amorphous Si3N4 with 4.3 NH2 and 4.3 NH per nm², reaction N-H* + Hf(NMe2)4 → N-Hf(NMe2)3* + HNMe2 (Hf(NMe2)4 = tetrakis(dimethylamido)hafnium) at a full inhibitor layer of acetic acid (bound by AcOH + NH2* → C2H3O2* + NH3; 4.3 per nm²), 1.16 nm² cell
functional: HSE06-D3(BJ)//r²SCAN+rVV10
remark: not checked against measurements; its edge-sharing tetrahedra may be unusually reactive; one patch of a glass that a learned potential made; the slab has a lower form
apparent activation energy relative to the separated reactants: 0.57 eV
E_a from the adsorbed state: 1.39 eV
change in transition-state energy due to the inhibitor (inhibited − uninhibited, most favorable site on each): 1.49 eV
energy change of reaction from isolated reactants to adsorbed products: 0.20 eV
reaction energy to the fully separated products, referenced to the separated reactants: -0.20 eV

pristine W(110), reaction [C5H4N]* + Mo(PhEt)2 → [C5H4N]Mo(PhEt)* + PhEt (Mo(PhEt)2 = bis(ethylbenzene)molybdenum) at a full inhibitor layer of pyridine (bound by pyridine → C5H4N* + ½ H2; 4.7 per nm²), in-plane cell area 1.48 nm²
functional: r²SCAN+rVV10
remark: not checked against measurements; a structure isn't fully relaxed; from a constrained structure, not a true saddle
apparent activation energy relative to the separated reactants: 4.33 eV

pristine TiN(100), reaction [C4H9S]* + WF6 → F* + [C4H9S]WF5 at a full inhibitor layer of butanethiol (bound by BuSH → C4H9S* + ½ H2; 5.6 per nm²), less one molecule per cell,, in-plane cell area 1.78 nm²
functional: rev-vdW-DF2//r²SCAN+rVV10
remark: not checked against measurements; an unconfirmed saddle; the reference layer relaxed to a lower form
apparent activation energy relative to the separated reactants: 0.27 eV
E_a from the adsorbed state: 0.74 eV

methylated amorphous SiO2 with 2.8 Si-CH3/nm² and 1.4 OH/nm² (model of SiOCH), reaction O-[C3H9Si]* + HfCl4 → O-HfCl3* + [C3H9Si]Cl at a full inhibitor layer of (dimethylamino)trimethylsilane (bound by SiMe3(NMe2) + H* → SiC3H9* + C2H7N; 0.7 per nm²), in-plane cell area 1.45 nm²
functional: rev-vdW-DF2//r²SCAN+rVV10
remark: not checked against measurements; one patch of a glass that a learned potential made; the slab may have a lower form
apparent activation energy relative to the separated reactants: 1.02 eV
E_a from the adsorbed state: 1.42 eV
energy change of reaction from isolated reactants to adsorbed products: -0.44 eV
reaction energy to the fully separated products, referenced to the separated reactants: 0.02 eV